Calculated properties

When Ba3Ag4Al4 in Cmcm is calculated with r2SCAN meta-GGA, the plasma frequency is 1.72 eV, the rms Fermi velocity is 2.88 ×10⁵ m/s, the resistivity times mean free path is 52.7 ×10⁻¹⁶ Ω m², the lowest plasma frequency is 1.60 eV, the highest plasma frequency is 1.78 eV and the resistivity times mean free path along best axis is 47.8 ×10⁻¹⁶ Ω m².
We ran r2SCAN meta-GGA on Ba7Tl3O2 in Cmmm and found that its states at the Fermi level is 0.53 per eV per atom.
When MnAuSb in F-43m is calculated with r2SCAN meta-GGA, the magnetisation is 0.69 T and the spin polarisation at Fermi level is 11 %.
When the Mössbauer hyperfine parameters of 155Gd in Gd2USe5 in Pnma is calculated with r2SCAN meta-GGA, the isomer shift against a source in SmPd3 (Gd) is 0.66 mm/s, the quadrupole coupling (Gd) is 3.18 mm/s, the field gradient Vzz (Gd) is 7.23 ×10²¹ V/m² and the field gradient's asymmetry (Gd) is 0.90.
When Sr3Sc(BO3)3 in R-3 is calculated with HSE06 hybrid DFT, the calculated least direct gap is 6.73 eV and the calculated band gap with spin-orbit coupling is 6.67 eV.
We ran r²SCAN with spin–orbit coupling on Pb(AsF6)2 in P-4m2 and found that its r2SCAN gap with the coupling is 5.77 eV.
When Sc2PtGe2 in C2/m is calculated with r2SCAN meta-GGA, the electrons per atom (filled shells, Sc 3d) is 1.8, the band centre from the Fermi level (filled shells, Sc 3d) is -2.25 eV, the electrons per atom (filled shells, Pt 5d) is 9.0, the band centre from the Fermi level (filled shells, Pt 5d) is -4.31 eV, the electrons per atom (filled shells, Ge 4s) is 1.4 and the band centre from the Fermi level (filled shells, Ge 4s) is -9.39 eV.
We ran r2SCAN meta-GGA on YNi5Ga7 in Imm2 and found that its volume is 14 Å³ per atom.
We ran r²SCAN with spin–orbit coupling on Fr2BiCuCl6 in Fm-3m and found that its valence spin splitting is 0.00 meV, its valence spin splitting coefficient α is 0.00 eV Å, its conduction spin splitting is 0.00 meV and its conduction spin splitting coefficient α is 0.00 eV Å.
We ran HSE06 hybrid DFT on K2AgFeCl6 in P21/c and found that its calculated band gap is 2.2 eV.
When LuAgSe2 in P-3m1 is calculated with r2SCAN meta-GGA, the electron mass (in the ab plane) is 0.47 m_e and the electron mass (along c) is 1.7 m_e.
We ran r2SCAN meta-GGA on LiPbF3 in R3c and found that its distance to the next valence band is 0.00 eV.